Computed values

Q: What does LAK on r²SCAN geometries give for an O atom (neighbours Ga at 1.87 Å (which has 5 O), Zn at 2.03 Å (4 O), In at 2.13 Å (5 O); 3.3 Å from the defect) at an O vacancy (charge +1; the missing O was bonded to 3 In and 1 Zn; nearest metals In at 2.1 Å, In at 2.3 Å, In at 2.4 Å, Zn at 2.4 Å and Zn at 3.0 Å) in InGaZnO4 in the amorphous state (remark: a learned potential made the glass; it may ionize in a larger cell; this form is never the stable one in HSE06)?
A: The local s spin magnetization inside the PAW sphere is 0.005 electrons and the l = 1 projected spin population in the atom's PAW augmentation sphere is 0.059 electrons.